Computed values

With r2SCAN on HSE06 geometries, we obtain for an Al-on-N antisite (AlN) in 2H-AlN (charge +1, spin 3/2, about C3v symmetry, nucleus: Al with 4 N at 1.87 to 1.90 Å, 4.91 Å from the atom with the most spin, mean of 6 alike) (remark: the sign means little, as η is near 1) an e²qQ/h of ²⁷Al of -2.55 MHz.
With PBEsol on HSE06 geometries, we obtain for a F atom occupying an O lattice site (FO) in corundum (Al2O3) (charge 0, spin 1/2, about C2 symmetry, nucleus: Al with 6 O at 1.82 to 1.99 Å, 2.76 Å from the atom with the most spin, mean of 2 alike) (remark: this charge is never the stable one) an e²qQ/h of ²⁷Al of -3.17 MHz and a Voronoi spin population of the atom of 0.010 electrons.